Simulation summary

When tetragonal hafnium nickel silicide HfNi2Si2 (I4/mmm) is calculated with DFT-PBE, the atomic volume is 13.6 Å³/atom.

We ran DFT-PBEsol on rhombohedral tantalum niobium carbide TaNb3C4(11-20) (R-3m) (6.3 Å thick film) and found that its computed energy band gap is 0.00 eV.

When zinc-site aluminum in tetragonal calcium zinc oxide CaZnO2 (P-4m2) (1/8 substitution) is calculated with DFT-PBEsol, the average of the 4 shortest interatomic distances from the doping site is 1.811 angstrom and the volumetric strain based on volume per atom is 9.757 %.

When fluorine-site sulfur in rhombohedral Sc2H3F3 (R32) (1/12 substitution) is calculated with DFT-PBE, the average of the 2 shortest interatomic distances from the doping site is 2.183 angstrom and the volumetric strain based on volume per atom is -9.836 %.

We ran PW91 on CrFeO3 (R-3) and found that its largest atomic spin magnetic moment is 3.825 Bohr magnetons.

When a neutral vacant boron site in tetragonal B2PAs (P-4m2) (32-site supercell) is calculated with DFT-r2SCAN (remark: doubtful: the moment doesn't fit the electron count, so bands are partly filled on this k-mesh), the M_tot per cell is 1.666 Bohr magnetons and the largest atomic spin magnetic moment is 0.168 Bohr magnetons.

When hydrogen-site fluorine (6-fold site) in monoclinic hafnium zirconium hydride HfZrH4 (C2/m) (F doping level: 25%) is calculated with DFT-PBE (remark: doubtful: the average over energy may be far from the value at the Fermi level itself, and can even change the other way), the density of electronic states g(E) within roughly 0.4 eV on either side of the Fermi level is 0.235 states/eV per atom.

We ran DFT-PBEsol on titanium-site zirconium (15-fold site) in hexagonal titanium germanide Ti5Ge3 (P63/mcm) (1/20 substitution) and found that its density of electronic states g(E) within roughly 0.4 eV on either side of the Fermi level is 0.721 states/eV per atom.

When Li2TaNbO6 (R3) is calculated with DFT (LDA) (remark: doubtful: it includes the strain energy of another functional's geometry), the formation energy per atom is -2.96 eV atom⁻¹.

We ran DFT-PBEsol on orthorhombic Ga3AsSb2(100) (Imm2) (8.4 Å thick film) and found that its E_vac − E_CBM is 4.00 eV.

When a freestanding sheet of trigonal In2GaSeS3 (P3m1) (layer count 1) is calculated with rev-vdW-DF2 (remark: doubtful), the E_vac − EF is 4.22 eV.

We ran DFT-PBEsol on a film, in (11-20) orientation, of ScBC (thickness ~7 Å, Hf replacing the outermost Sc atoms) and found that its density of electronic states g(E) within roughly 0.2 eV on either side of the Fermi level is 0.258 states/eV per atom.